| formula | space group | system | method | remark | result |
|---|---|---|---|---|---|
| (Ca, Nb)-codoped GaN in the rocksalt structure (8.33% and 4.17% of cation sites, respectively) | - | zero stress, one Ga42Ca4Nb2N48 special quasirandom structure (SQS) | LDA | the same calculation in HSE06 missed its lab check | calculated band gap (counting any defect levels) 1.17 eV |
| the gas-phase abstraction Al(CH3CH(CH3)O)(CH3)2 + Cl → Al(CH3CH(CH3)O)(CH2)(CH3) + HCl | - | - | ωB97X-D3(BJ) | - | entropy of activation at 298 K with respect to the free reactants (doublet channel, 1 bar standard state) -135.0 J/(mol K); zero-point energy of the doublet transition state relative to the separated reactants -13.6 kJ/mol |
| Si2CN4 | Aea2 | Sr replacing Si (SrSi) | DD-RSH-CAM | - | (-/2-) thermodynamic transition level above the valence band edge 2.91 eV; (-/2-) thermodynamic transition level below the conduction band edge 4.55 eV |
| the reactant complex of the gas-phase abstraction Ga(CH3)3 + Br → Ga(CH2)(CH3)2 + HBr | - | doublet | PW6B95-D3(BJ)//ωB97X-D3(BJ) | not checked against measurements | enthalpy relative to the separated reactants at 298 K -113.4 kJ/mol |
| conversion of surface-bound HCOOH to surface-bound COOH and one H adatom on Ru(0001) with acac preadsorbed at an areal density of 2.5 nm⁻² | - | 1.59 nm² cell, acac: acetylacetonate | RPBE//rev-vdW-DF2 | the saddle is mainly another motion than the bond's breaking; the top lies below the separated reactants or products | activation energy of the reverse reaction from the separately adsorbed products 1.48 eV |
| β-Ga2O3 | - | Fe replacing Ga complexed with S replacing O (FeGa–SO), charge 0, spin 5/2, on the O site with 3 Ga at a mean 1.91 Å and the Ga site with 6 O at a mean 2.00 Å, about C1 symmetry, nucleus: O with 2 Ga at 1.84 Å and 1 Fe at 1.94 Å, 1.94 Å from the atom with the most spin | HSE06 | - | spin-up minus spin-down p occupation in the atom's PAW sphere 0.092 electrons |
| Ge(110), with one F on each top Ge atom | - | etch step (*Ge)(*GeF)GeF2 + Cl(g) → (*Ge)GeClF2 + *GeF• (Cl• breaking the Ge-Ge chain bond; once the site has reacted with 1 F2), 1.36 nm² cell | r²SCAN+rVV10 | this method missed its lab check on barriers; no saddle was found; semilocal DFT tends to lower or remove radicals' barriers | activation energy from the initial state 0.00 eV |
| first transition state in the aqueous cleavage of the Si-Si bond of Si(OH)3-SiH2SiH3 (a cluster model of silicon) by HF | - | 3 further explicit waters, etchant at 1 mol/L, associative path; at this point: Si-F forms | ωB97M-V/SMD//B3LYP-D4 | - | Si(central)–Si(leaving) Wiberg index 0.88; partial charge on the central Si from IAO population analysis 1.56 e; leaving Si atom charge (IAO) 0.10 e; WBI(Si–F, forming) 0.21 |
| amorphous gallium-zinc oxide (1:5 Ga:Zn) | - | O atom (bonded to 1 Ga and 3 Zn; 3.38 Å from the defect) at an O vacancy (charge 0; the missing O was bonded to 1 Ga and 3 Zn; nearest metals Ga at 1.5 Å, Zn at 1.6 Å, Zn at 2.7 Å, Zn at 2.8 Å and Zn at 3.1 Å) | r²SCAN | not checked against measurements; a learned potential made the glass; with the core hole its sign may differ | initial-state O 1s core-level shift (CLS) from the mean O binding energy in the defect-free film 0.37 eV; initial-state chemical shift of the O 1s XPS binding energy from the same atom's defect-free value -0.15 eV |
| BN | F-43m | Si replacing B complexed with a N vacancy (SiB–VN), charge +1, spin 1/2, about Cs symmetry, nucleus: B with 4 N at 1.55 to 1.56 Å, 2.47 Å from the atom with the most spin, mean of 2 alike | HSE06 | in a test radical the isotropic part was over 25% off the all-electron value | ¹¹B Fermi contact term A_iso 11.4 MHz; A_dip(¹¹B) (A∥ = A_iso + 2A_dip) 1.76 MHz |
| Si dangling bond (backed by three C) with added NH2 near the interface of nitrided SiO2 on the polar faces of 4H-SiC | - | interface 1, nitrided SiO2 against the Si face ((0001)) of 4H-SiC, 0.7 Å into the 4H-SiC | r²SCAN | one site in one model; its depth differs with its charge; this method missed its lab check | N-H bond length, charge state 0 1.010 Å; harmonic N-H stretch wavenumber, charge state 0 3571 cm⁻¹; anharmonic N-H stretch vibration wavenumber, q = 0 3426 cm⁻¹; harmonic N-D stretch wavenumber at charge state 0 2609 cm⁻¹; anharmonic N-D stretch wavenumber at charge state 0 2532 cm⁻¹ |
| 2H-MoTe2 | - | Ru at an interstitial site (Ru_i) | HSE06 | a lower state may be missing; this method missed its lab check on levels | zero-phonon line (ZPL) for hole capture at q = -1 0.80 eV |
| 29.8 O/nm² adsorbed on the initially bare 4H-SiC (11-20) surface | - | reaction 1/2 O2(g) → O(surface), 1.07 nm² slab cell | RPBE//r²SCAN+rVV10 | r2SCAN+rVV10 missed its lab check on metals; a rebuilt layer, which a real surface needn't reach | ΔEr averaged over coverage from 0 to this value -3.05 eV; interval-averaged reaction energy (coverage from 22.4/nm² to the current coverage) -3.03 eV |
| rearranged form of amorphous Al2O3 with F | - | recoil ejection of O from the surface, kick along the outward normal to the O atom, which has 2 O-Al bonds to the surface and lies 2.28 Å below the highest atom, 1.11 nm² cell at 0 K | r²SCAN | not checked against measurements; a learned potential made the glass | energy required to fully detach neutral O without re-optimisation of any atomic positions 9.20 eV |
| hydroxyl-covered monoclinic HfO2(-111) with OH densities of 2.3 nm⁻² (terminal) and 2.3 nm⁻² (bridging) | - | C atom (in C4FeO4; bonded to O and Fe; one of 4 alike) of the adsorbed product of the step Fe(CO)5 → Fe(CO)4* + CO, surface coverage 0.76 nm⁻² | PBEsol ΔSCF on r²SCAN+rVV10 geometries | its lab check passed, but had no case like this; the product may have lower forms; less sure, as electrons probably drifted into a level that the hole pulls down | binding energy Eb of the carbon 1s level with respect to the vacuum level of the surface without adsorbates (calibrated to one measured line) 292.11 eV |
| hydroxylated MgO(111), with 13.1 bridging OH per nm² | - | surface O atom (bonded to H, and to C of the adsorbate; donating an H bond to F; 2.4 Å above the adsorbate-free surface's top heavy atom) beside reacted CF2 (split into CHFO (with OH from the slab, with no bond to the surface) and F (on Mg)), coverage 1.09 per nm² | HSE06 ΔSCF on r²SCAN+rVV10 geometries | its lab check passed, but had no case like this; other products may be lower; less sure, as electrons probably drifted into a level that the hole pulls down | binding energy Eb of the oxygen 1s level with respect to the vacuum level of the surface without adsorbates (calibrated to one measured line) 537.78 eV; ΔBE(O 1s) vs. the substrate peak 5.69 eV |
| amorphous gallium-zinc oxide (1:2 Ga:Zn) | - | O atom (neighbours Ga at 1.83 Å (which has 4 O), Zn at 1.88 Å (4 O), Zn at 1.92 Å (4 O); 3.75 Å from the defect) at an O vacancy (charge +2; the missing O was bonded to 1 Ga and 2 Zn; nearest metals Zn at 2.4 Å, Ga at 2.4 Å, Zn at 3.0 Å, Zn at 3.2 Å and Zn at 3.5 Å), smeared by 1 eV, energy axis anchored to the peak position measured for ZnO | r²SCAN with half a core hole | not checked against measurements; a learned potential made the glass | peak absorption cross section at the oxygen K edge (1st peak out of 3) 1.30 Mb; maximum cross-section σ_max of O K-edge absorption peak 2 of 3 0.97 Mb; oxygen K-edge X-ray absorption cross section at peak 3 of 3 0.52 Mb |
| (110)-oriented SrTiO3/SrZrO3 perovskite superlattice | - | cation planes alternating 1 then 3, stress-free, P21, a ≤ b in pseudocubic axes, single domain at 0 K, constant-strain (clamped) | r²SCAN+rVV10 with PBEsol's Born charges and ε∞ | not checked against measurements; the cell is polar, so this may be a frozen ferroelectric's response; omits the quantum motion that keeps real SrTiO3 non-polar | k value normal to the layers between fields of ±1 MV/cm 44.4; out-of-plane polarisation induced by a field of 1 MV/cm 3.85 μC/cm²; stored energy density U at 1 MV/cm along the stacking direction 1.92 J/cm³ |
| amorphous In-Ga oxide (In:Ga = 3:1) | - | O atom (of a hydroxyl; neighbours In at 2.18 Å (which has 6 O), In at 2.20 Å (5 O), In at 2.33 Å (6 O); H at 0.971 Å; 0.97 Å from the defect) at interstitial H (charge +1; as a hydroxyl; nearest metals In at 2.7 Å, In at 2.7 Å, In at 2.8 Å, Ga at 3.1 Å and In at 3.5 Å) | r²SCAN | not checked against measurements; a learned potential made the glass; without the cell's charged background, about 0.2 eV higher per unit of positive charge; with the core hole its sign may differ | initial-state O 1s core-level shift (CLS) from the mean O binding energy in the defect-free film 1.32 eV; initial-state chemical shift of the O 1s XPS binding energy from the same atom's defect-free value 1.70 eV |
| SiH(CH3)3 adsorbed on Ir(111) with an Si precoverage of 7.8 nm⁻² | - | slab cell with a surface area of 1.03 nm² | optB88-vdW//rev-vdW-DF2 | the same calculation in rev-vdW-DF2 missed its lab check on clean surfaces; it may split as it lands | ΔE_ads relative to the clean surface (positive = weaker adsorption) 0.04 eV |
| GdScO3 in its perovskite form | - | (110)-oriented film under 0% biaxial strain, space group P-1, pseudocubic setting with a ≤ b | LDA | not checked against measurements | lattice parameter along the a axis 3.900 Å; b lattice parameter 3.907 Å; c-axis length 3.904 Å; formula unit volume Vfu 59.45 Å^3; avg. ∠M–X–M (X = anion linking MX₆ octahedra) 141.4 °; maximum deviation from 90° of the angles between lattice vectors 1.5 ° |
| Si-terminated ZrSi2(021) with N at the transition state for inward diffusion | - | axes c < a < b, the most weakly bound atom of an adsorbed layer of 4.9 N atoms/nm² (3 per cell), with the others left on the surface, between its most stable site up to 2.58 Å deep and that 2.58 to 5.16 Å deep | rev-vdW-DF2 | - | maximum displacement d_max of any host atom in response to all N in the supercell 0.78 Å; lattice distortion energy of the host per cell, induced by all N atoms together 2.14 eV |
| a single Au adatom on bare RuAl(110) | - | unreacted with the surface | GGA-PBEsol | the same calculation in r2SCAN+rVV10 missed its lab check | adatom adsorption energy vs. free atom, sign chosen so that positive means bound 3.62 eV |
| Al2SiO5 in non-crystalline form | - | reaction Si-O + HCl → Si-Cl + H-O of one molecule with one Si-O bond, averaged over 2 representative bonds | rev-vdW-DF2 on r²SCAN+rVV10 geometries | barely checked against measurements; a learned potential made the glass; probably about 0.2 eV too low, to judge by coupled cluster on molecules; the search is unsure in glasses with a metal; many such bonds gave no path; the molecule may have easier ways to react; at some sites it includes a lasting rearrangement of the glass | ETS (vs. free gas + empty glass) 2.03 eV |